Simulation summary

PET-OMat-S (machine-learned potential) run on hexagonal graphite (C), substitutional Ge (Ge_C) (site 1 of 2), 1/36 substitution (remark: doubtful: it includes the strain energy of another functional's geometry) finished: substitution energy E_sub = 5.99 eV
PBE run on NbO (#221), N substitutional on O (N_O), 1/12 substitution (remark: doubtful: it includes the strain energy of another functional's geometry) finished: substitution energy E_sub = 1.85 eV
PBEsol run on SrNbO₃ (#12), P substitutional on O (P_O) (4-fold site), 1/18 substitution (remark: doubtful: it includes the strain energy of another functional's geometry) finished: substitution energy E_sub = 5.66 eV
LDA run on ScGe2SbTe5 (P3m1), In substituting for Ge (site 2 of 2), 1 in 8 (remark: doubtful: it includes the strain energy of another functional's geometry) finished: substitution energy E_sub = -0.22 eV
r2SCAN+SOC run on rock-salt SrTe, Ba substitutional on Sr (Ba_Sr), 1/16 substitution (remark: doubtful: it includes the strain energy of another functional's geometry) finished: substitution energy E_sub = -0.05 eV
PET-OMat-S (machine-learned potential) run on Pd₃Li (#221), Pb substitutional on Li (Pb_Li), 1/8 substitution finished: substitution energy E_sub = 0.36 eV
AM05 run on SnSi₃ (#11), Ga substitutional on Sn (Ga_Sn), 1/8 substitution (remark: doubtful: it includes the strain energy of another functional's geometry) finished: substitution energy E_sub = -0.74 eV
r2SCAN run on GaInP2 (C2/m), Te substituting for P, 1 in 18 (remark: doubtful: it includes the strain energy of another functional's geometry) finished: substitution energy E_sub = -0.18 eV